DFT results

PET-OMat-S (machine-learned potential) predicts that AlBiTe3 in P21/m has a lowest optical phonon frequency at Γ (imaginary shown as negative) of 13.53 cm⁻¹.
r2SCAN meta-GGA predicts that Zn substituting for In (8-fold site) in La9Ru4In5 in I4/mmm (1 in 10) has a unit-cell parameter a of 10.83 angstrom, a lattice parameter c of 8.375 angstrom, an average of the 8 shortest interatomic distances from the doping site of 3.385 angstrom and a change in cell volume per atom of -0.964 %.
HSE06 hybrid DFT predicts that the (100) surface of Be3ZnO4 in I-42m (6.0 Å film) has a calculated energy band gap of 1.64 eV.
rev-vdW-DF2 predicts that neutral H_i in CHf6N in P-31c (32-atom cell) has a near-Fermi-level density of states (DOS, window half-width ≈ 0.4 eV) of 0.699 states/eV per atom.
HSE06 hybrid DFT gives Cd2STe5Zn4 in Cm a formation enthalpy of -0.62 eV per atom.
DFT (PBEsol) gives Ag_Ni in Co3Fe2NiPt2 in C2 (1 in 4) a unit-cell parameter a of 5.177 angstrom, a lattice parameter b of 5.178 angstrom, a lattice parameter c of 7.690 angstrom, an average of the 12 shortest interatomic distances from the doping site of 2.645 angstrom and a change in cell volume per atom of 1.690 %.
r2SCAN meta-GGA gives a (110) slab of N5ScZr4 in I4/m (15.2 Å film) a surface formation energy of 2.35 J/m².
DFT-LDA gives In_Sb (site 2 of 3) in hexagonal Sb2Te in P-3m1 (1 in 24) a near-Fermi-level density of states (DOS, window half-width ≈ 0.4 eV) of 0.208 states/eV per atom.
r2SCAN+D3(BJ) predicts that a (100) slab of MoRuV in P4/nmm (4.5 Å film) (remark: doubtful) has a near-Fermi-level density of states (DOS, window half-width ≈ 0.2 eV) of 0.976 states/eV per atom, a spin polarization P close to the Fermi level of 22.75 % and a largest single-site spin moment (m_max) of 1.753 μB.
SevenNet-l3i5 (machine-learned potential) predicts that a neutral Zn vacancy (4-fold site) in Ba2MgZn3Al4 in P-4m2 (30-atom cell, from the pure elements) has an E_f of 1.50 eV.
r2SCAN meta-GGA gives scandium monoxide (ScO) in R-3m a formation enthalpy of -3.13 eV per atom.
DFT (PBEsol) predicts that Cd3HgMg4S2Se6 in Cm has a m_e* of 0.11 m_0.